First-principles data

crystal & space group & system & functional & electron work function [eV] \\
\hline
hexagonal B$_{4}$CrTa & P6/mmm & (10$\bar{1}$3) surface & r²SCAN & 4.64 \\
monoclinic HfN$_{5}$Y$_{5}$ & C2/m & (001) surface & r²SCAN & 2.65 \\
C15 Al$_{2}$Y & - & (331) surface & r²SCAN & 3.43 \\
CaPrSi3 & Cmcm & (001) surface & r²SCAN & 3.32 \\
rock-salt YTe & Fm-3m & (100) surface & r2SCAN+rVV10 & 3.27 \\
kotulskite (PdTe) & - & (21$\bar{3}$0) surface & GGA-PBEsol & 4.79 \\
hexagonal Hf$_{5}$Sn$_{3}$ & P6$_{3}$/mcm & (21$\bar{3}$0) surface & r²SCAN & 4.49 \\
hexagonal AlSc$_{3}$ & P6$_{3}$/mmc & (21$\bar{3}$0) surface & r²SCAN & 3.33 \\
rhombohedral BeNi$_{3}$Sc$_{2}$ & R$\bar{3}$m & (01$\bar{1}$2) surface, no spin & r²SCAN & 3.59 \\
monoclinic Fe$_{2}$Mn$_{5}$ & C2/c & (201) surface & r²SCAN & 4.59 \\
BaIrIn6 & P4/mmm & (001) surface & r²SCAN & 2.89 \\
rhombohedral Co$_{3}$CuSc$_{2}$ & R$\bar{3}$m & (02$\bar{2}$1) surface & r²SCAN & 3.82 \\
tetragonal AgCuZn$_{2}$ & P4/mmm & (110) surface & r²SCAN & 4.65 \\
orthorhombic Ge$_{2}$W & Pnma & (210) surface & r²SCAN & 4.62 \\
rhombohedral NSr$_{2}$ & R$\bar{3}$m & (01$\bar{1}$8) surface & r2SCAN+rVV10 & 2.68 \\
tetragonal InPt$_{7}$Sb$_{2}$ & I4/mmm & (116) surface & r2SCAN+rVV10 & 5.00 \\